Computed values

RbBiSiO5 [Pna21]
functional: hybrid DFT (HSE06)
theoretical electronic band gap: 2.65 eV

Mg-Co-Pt compound MgCoPt2 [P4/mmm]
functional: DFT (r2SCAN)
modulus of rigidity: 75 GPa
tensile modulus: 197 GPa